First-principles data

[PBEsol] ordered W0.5Mo0.5Se2, freestanding sheet: electron affinity χ = 3.71 eV
[PBE] monoclinic HfSi5N8 (space group Pm): harmonic average of the effective mass of holes over crystal directions = 1.189 m_0
[rev-vdW-DF2] orthorhombic ordered SnS0.5Se0.5 (space group Pmn21), +3% (010) biaxial strain: mean atomic volume = 27.2 A^3/atom
[r2SCAN] tetragonal SnNiCu (space group I4/mmm), same cell size and shape as CuAuSn: average DOS within approximately ±0.2 eV of the Fermi level = 0.688 states/eV per atom
[PBEsol] ScVGaAs (space group Pmn21), at 4 GPa: a = 3.690 Å, lattice parameter b = 6.632 Å, length of lattice vector c = 5.110 Å, ρ_calc = 6.388 g cm⁻³, mean nearest-neighbour distance = 2.532 Å, min. As–1NN distance = 2.529 Å
[PBE] AlInO3 (space group R-3c), +1% biaxial strain in the (0001) plane: mean atomic volume = 10.4 A^3/atom
[PBE] ZrHf2S6, freestanding sheet, biaxial strain ε∥ = -2%: calculated Eg (direct) = 0.996 eV
[PBEsol] Sr3Ti2RuO9 (space group P4/mmm) (remark: doubtful): formation energy per atom = -2.80 eV per atom